Formula	Symmetry	Case	Theory	Remark	Result
lithium oxide Li$_2$O	Fm$\bar{3}$m	under biaxial strain of +3.6% in the (001) plane	PBEsol	-	strain-induced change in total energy 13.71 meV/atom; mean in-plane stress σ$_∥$ (positive = tensile) 7.184 GPa
ordered In$_{0.5}$Al$_{0.5}$P$_{0.5}$Sb$_{0.5}$	R3m	uniaxial ε_[11$\bar{2}$0] = +2%, ε$_⊥$ = 0	PBE	-	strain-induced change in total energy 3.181 meV/atom; uniaxial stress σ (positive in tension) 1.805 GPa
Sc4InN5	R-3m	+2% biaxial strain in the (0001) plane	LDA	doubtful	strain-induced change in total energy 12.97 meV/atom
ordered ZnSe$_{0.5}$Te$_{0.5}$	R3m	uniaxially strained by +2% along [0001]	PBEsol	-	strain-induced change in total energy 2.593 meV/atom; uniaxial stress σ (positive in tension) 1.752 GPa
Ni4Hg3Sn3	P2/m	-1.5% biaxial strain in the (001) plane	PET-OMat-S (machine-learned potential)	-	strain-induced change in total energy 3.474 meV/atom; mean in-plane stress σ$_∥$ (positive = tensile) -2.032 GPa
hexagonal-diamond Ge	P6$_3$/mmc	uniaxially strained by -2.25% along [11$\bar{2}$0]	PBEsol	-	strain-induced change in total energy 4.918 meV/atom; uniaxial stress σ (positive in tension) -2.971 GPa
vanadium niobium carbide VNbC$_2$	P$\bar{6}$m2	under biaxial strain of -3% in the (0001) plane	MACE-MPA-0 (machine-learned potential)	-	strain-induced change in total energy 30.15 meV/atom; mean in-plane stress σ$_∥$ (positive = tensile) -16.22 GPa
ordered Sn$_{0.25}$Ge$_{0.375}$Si$_{0.375}$	Cm	uniaxial ε_[100] = +1%, ε$_⊥$ = 0	PET-MAD-S 1.6 (machine-learned potential)	-	strain-induced change in total energy 0.924 meV/atom; uniaxial stress σ (positive in tension) 1.212 GPa
CdTiH3F3	Pmmm	-1.2% uniaxial strain along [010]	SevenNet-0 (machine-learned potential)	-	strain-induced change in total energy 1.315 meV/atom; uniaxial stress σ (positive in tension) -1.986 GPa
rhombohedral GeTe	-	biaxially strained by -2.4% in the (10$\bar{1}$0) plane, cell otherwise fixed	PBE	doubtful	strain-induced change in total energy 8.880 meV/atom
Na5LiF6	C2/m	-0.5% uniaxial strain along [100]	PET-MAD-S 1.6 (machine-learned potential)	-	strain-induced change in total energy 0.073 meV/atom; uniaxial stress σ (positive in tension) -0.406 GPa
Sr$_2$In$_2$AlPb intermetallic	P3m1	uniaxial ε_[1$\bar{1}$00] = +3.6%, ε$_⊥$ = 0	PET-MAD-S 1.6 (machine-learned potential)	doubtful: it relaxed to a cell whose proportions differ from the given one's by over 8%	strain-induced change in total energy 8.603 meV/atom; uniaxial stress σ (positive in tension) 2.362 GPa
ordered Mg$_{0.5}$Zn$_{0.5}$O	P$\bar{4}$m2	shear strain of +1.5% between the [100] and [001] directions	rigid-ion Morse (force field)	-	strain-induced change in total energy 0.523 meV/atom; shear component of the stress tensor 0.940 GPa
ordered CuIn$_{0.5}$Ga$_{0.5}$O$_2$	Pnnm	under biaxial strain of +2% in the (100) plane	BLYP	-	strain-induced change in total energy 7.955 meV/atom; mean in-plane stress σ$_∥$ (positive = tensile) 4.584 GPa
magnesium zinc oxide MgZn$_2$O$_3$	Cm	under biaxial strain of +1.6% in the (001) plane	rigid-ion Morse (force field)	-	strain-induced change in total energy 2.694 meV/atom; mean in-plane stress σ$_∥$ (positive = tensile) 2.134 GPa
ordered In$_{0.75}$Al$_{0.25}$Sb	Pmm2	under biaxial strain of +0.75% in the (100) plane	SevenNet-0 (machine-learned potential)	-	strain-induced change in total energy 0.679 meV/atom; mean in-plane stress σ$_∥$ (positive = tensile) 0.417 GPa